First-principles data

At the DFT-r2SCAN level, Pd3GaBi2 (space group Cmc21) shows an electrons per atom (filled shells, Bi 6s) of 1.8, a band centre from the Fermi level (filled shells, Bi 6s) of -10.96 eV, an electrons per atom (filled shells, Bi 6p) of 3.1 and a band centre from the Fermi level (filled shells, Bi 6p) of -3.19 eV.

According to DFT-r2SCAN, NbCrGe (space group Pnma) has an electrons per atom (filled shells, Ge 4p) of 3.1 and a band centre from the Fermi level (filled shells, Ge 4p) of -3.76 eV.